We ran r2SCAN meta-GGA on the titanium molybdenum telluride Ti4MoTe4 (I4/m) and found that its bulk resistivity times mean free path along the axis where the product is largest is 148 ×10⁻¹⁶ Ω m².

When C1 Se5 Ti4 (C2/m) is calculated with r2SCAN meta-GGA, the bulk resistivity times mean free path along the axis where the product is largest is 99.0 ×10⁻¹⁶ Ω m².

We ran r2SCAN meta-GGA on the La-Zn-Al compound La3Zn2Al9 (Immm) and found that its bulk resistivity times mean free path along the axis where the product is largest is 27.0 ×10⁻¹⁶ Ω m².

We ran r2SCAN+rVV10 on the Ba-Pd-Bi compound BaPd2Bi2 (I4/mmm) and found that its bulk resistivity times mean free path along the axis where the product is largest is 18.6 ×10⁻¹⁶ Ω m².

When the vanadium silicide V2Si (Pnma) is calculated with r2SCAN meta-GGA, the bulk resistivity times mean free path along the axis where the product is largest is 63.6 ×10⁻¹⁶ Ω m².

When Y2PtGa8 (P4/mmm) is calculated with r2SCAN meta-GGA, the bulk resistivity times mean free path along the axis where the product is largest is 26.4 ×10⁻¹⁶ Ω m².

We ran r2SCAN meta-GGA on Pt2MnIn (Pmmn) and found that its bulk resistivity times mean free path along the axis where the product is largest is 35.9 ×10⁻¹⁶ Ω m².

When Zr2Ir3Sn2 (R3m) is calculated with r2SCAN meta-GGA, the bulk resistivity times mean free path along the axis where the product is largest is 34.6 ×10⁻¹⁶ Ω m² and the spin polarization of the current is 98 %.